DFT results

Q: What does DD-PBE0 on HSE06 geometries give for the Va_O–Zn_Al complex in α-aluminum oxide (space group R-3c) (charge 0, spin 1/2, about C1 symmetry, nucleus: Al with 5 O at 1.79 to 1.98 Å, 2.79 Å from the atom with the most spin)?
A: The aluminum-27 nuclear quadrupole coupling eQV_zz/h is 6.14 MHz and the net spin within the atom's Voronoi cell is 0.083 electrons.

Task: estimate the r²SCAN on HSE06 geometries result for the Sc_Al–B_Al complex in wurtzite aluminum nitride (charge +1, spin 1/2, about Cs symmetry, nucleus: Al with 4 N at 1.86 to 1.89 Å, 1.89 Å from the atom with the most spin, mean of 2 alike).
Answer: aluminum-27 nuclear quadrupole coupling eQV_zz/h -4.10 MHz and net spin within the atom's Voronoi cell -0.002 electrons